## ordered ZnSe0.5S0.5(10-10) surface (space group P3m1, No. 156), ZnS termination above ZnSe, from the bulk band edges
DFT-r2SCAN results
VBM depth below vacuum: 5.89 eV

## NdOs2Si2(101) surface (space group I4/mmm, No. 139), a half layer of Nd termination above Os
DFT-r2SCAN results
electron work function: 3.35 eV

## Ba2MgAl2As4(20-1) surface (space group C2/m, No. 12), a half layer of Mg termination above As
r2SCAN+rVV10 results
directionally averaged tensile surface stress: 0.0 N/m

## HfP2 (hafnium diphosphide) (space group Pnma, No. 62), (001) facet, P termination above P and, on the other side, P termination above Hf
DFT-r2SCAN results
mean E_surf: 1.39 J/m^2
directionally averaged mean tensile surface stress f: 1.3 N/m

## ZnSiAsP (space group Cc), Li on Zn's site
r2SCAN with HSE06 band edges results
(0/−1) thermodynamic transition level above the valence band edge: 0.03 eV
(0/−1) thermodynamic transition level below the conduction band edge: 1.78 eV

## B19 VPt(001) surface (space group Pmma, No. 51), Pt termination above V
DFT-r2SCAN results
directionally averaged tensile surface stress: 1.0 N/m

## orthorhombic SiAs2 (space group Pbam), Te on As's site, site 4h at 0.1 0.61 0.5, in the growth that favours it most
r2SCAN+rVV10 with HSE06 band edges results
remark: further charges may be stable
formation energy for E_F in the middle of the band gap: 0.68 eV

## SrIn2P2 (space group P63/mmc), In vacancy, in the growth that favours it most
r2SCAN+rVV10 with HSE06 band edges results
formation energy for E_F in the middle of the band gap: 1.71 eV